First-principles data

formula	symmetry	case	method	remark	result
Hg$_2$CdSeTe$_2$	Imm2	-	r2SCAN meta-GGA	-	volume per atom 33.3 A^3/atom
Al$_6$Ni$_3$CoRu$_2$	P3m1	-	rev-vdW-DF2	-	DOS within ~0.4 eV of E$_F$ 0.496 states/eV per atom
SbSe	C2/m	2D slab, 3 layers thick	TM	-	DOS within ~0.2 eV of E$_F$ 0.069 states/eV per atom
Zn$_5$Hg$_2$Se$_2$Te$_5$	P1	aluminum replacing mercury (Al$_\text{Hg}$) (next to 4 Te), 1 of 4 replaced	PBEsol+D3(BJ)	doubtful: it includes the strain energy of another functional's geometry	substitution energy E$_{sub}$ 0.34 eV
AuBaGe	-	film, in (11-20) orientation,, ~9 Å thick, indexed on the ordered crystal's axes	DFT (PBEsol)	-	DOS within ~0.2 eV of E$_F$ 1.000 states/eV per atom
RuWV$_4$	P4/mmm	-	DFT (PBEsol)	-	calculated band gap 0.00 eV
ZrSe$_3$	P2$_1$/m	titanium replacing selenium (Ti$_\text{Se}$) (site 3 of 3), 1 of 24 replaced	rVV10	doubtful	substitution energy E$_{sub}$ 2.22 eV
Zn$_3$Mg$_2$S$_4$Se	I-4m2	-	r2SCAN meta-GGA	-	calculated band gap 2.96 eV